With HSE06, we obtain for O substituting for Se in rhombohedral InSe (Wyckoff 3a site, 3-fold coordinated by In, mean neighbour distance 2.65 Å) a shortest O–In separation, defect charge 0 of 2.15 Å and a displacement of O from the lattice site in charge state 0 of 0.77 Å.
With DD-RSH-CAM, we obtain for O on P's site in In4AsP3 (space group P-43m) (an ordered alloy) a shortest O–In separation, defect charge 0 of 2.28 Å, a displacement of O from the lattice site in charge state 0 of 0.00 Å, a shortest O–In separation, defect charge -1 of 2.08 Å and a displacement of O from the lattice site in charge state -1 of 0.61 Å.
With DD-RSH-CAM, we obtain for O on P's site in zinc-blende InP (space group F-43m) a shortest O–In separation, defect charge -1 of 2.23 Å and a displacement of O from the lattice site in charge state -1 of 0.07 Å.